Lu2PbI2 (R-3m), -0.75% biaxial strain in the (0001) plane by HSE06+D3(BJ) -> computed smallest direct gap 0.986 eV, energy relative to the unstrained cell 0.966 meV/atom, mean in-plane stress, positive in tension -0.613 GPa
lanthanum diselenide (Immm), +2.25% biaxial strain in the (010) plane by r²SCAN0+SOC -> computed smallest direct gap 2.951 eV, energy relative to the unstrained cell 7.936 meV/atom, mean in-plane stress, positive in tension 1.843 GPa
Mg2CuAlSe4 (I-42m) by GGA-PBEsol -> computed smallest direct gap 1.366 eV
GaAlN2 (R3m) by HSE -> computed smallest direct gap 4.018 eV
cristobalite-type boron arsenate, -2.4% biaxial strain in the (110) plane by GW (G0W0@r²SCAN) -> computed smallest direct gap 8.393 eV
ZrSSe (P2_1/m), +1.5% biaxial strain in the (100) plane, other dimensions held by DD-r²SCANH -> computed smallest direct gap 1.903 eV
GaAl3Sb3As (Pm) by PBE0 -> computed smallest direct gap 1.516 eV
K2CsNbO4 (I-4) by r²SCAN -> computed smallest direct gap 3.989 eV